First-principles data

With PBEsol ΔSCF on r2SCAN+rVV10 geometries, we obtain for an O atom (in C5H10O2; bonded to C, and to Si of the surface) of reacted tBuCOOH (turned into C6H13O2 (with CH3 from the slab, on Si)) on silylated SiO₂ (α-cristobalite, (101) face) with 2.4 –OSi(CH₃)₃ and 2.4 residual OH per nm² (areal coverage of 0.61 per square nanometer) (remark: its lab check passed, but had no case like this; one of several forms of this termination; other products may be lower) an O 1s core-electron binding energy (CEBE) from the adsorbate-free substrate's vacuum level on a scale anchored to one measured line of 537.04 eV and a binding energy offset of the oxygen 1s photoemission peak from the substrate's own peak of -0.18 eV. With HSE06 ΔSCF on r2SCAN+rVV10 geometries, we obtain for a surface O atom (bonded to 3 Al, and to Mg of the adsorbate; 2.6 Å below the adsorbate-free surface's top heavy atom; one of 2 alike) beside intact adsorbed MgCp2 on amorphous Al₂O₃ surface with OH at an areal density of 7.2 nm⁻² (areal coverage of 0.90 per square nanometer) (remark: its lab check passed, but had no case like this; one small patch, and a learned potential made the glass; the surface is metastable, as it has a lower form; partly dissociated, with a bond stretched by over 18%; a bond of the surface opens) an O 1s core-electron binding energy (CEBE) from the adsorbate-free substrate's vacuum level on a scale anchored to one measured line of 535.81 eV and a binding energy offset of the oxygen 1s photoemission peak from the substrate's own peak of -0.19 eV. Calculations on an O atom (bonded to C, and to Hf of the surface) of intact adsorbed HCOOH on clean (1̄11) face of HfO₂ in the monoclinic phase (areal coverage of 0.76 per square nanometer) with r2SCAN ΔSCF on r2SCAN+rVV10 geometries (remark: its lab check passed, but had no case like this; at best metastable, as a reacted form is lower) yield an O 1s core-electron binding energy (CEBE) from the adsorbate-free substrate's vacuum level on a scale anchored to one measured line of 536.36 eV, a binding energy offset of the oxygen 1s photoemission peak from the substrate's own peak of 0.88 eV, an initial-state contribution to the O 1s core-level shift relative to the substrate peak of -0.18 eV and a final-state relaxation term in BE(O 1s) − BE(substrate O 1s) of 1.06 eV. With r2SCAN ΔSCF on r2SCAN+rVV10 geometries, we obtain for a surface O atom (bonded to Zn and Ga, and to C of the adsorbate; 0.4 Å below the adsorbate-free surface's top heavy atom) beside intact adsorbed hexafluoroacetylacetone (enol) on amorphous InGaZnO₄ surface with OH at an areal density of 6.9 nm⁻² (areal coverage of 0.86 per square nanometer) (remark: its lab check passed, but had no case like this; one small patch, and a learned potential made the glass; the surface is metastable, as it has a lower form; at best metastable, as a reacted form is lower; a bond of the surface opens) an O 1s core-electron binding energy (CEBE) from the adsorbate-free substrate's vacuum level on a scale anchored to one measured line of 536.62 eV, a binding energy offset of the oxygen 1s photoemission peak from the substrate's own peak of 2.07 eV, an initial-state contribution to the O 1s core-level shift relative to the substrate peak of 1.18 eV and a final-state relaxation term in BE(O 1s) − BE(substrate O 1s) of 0.89 eV.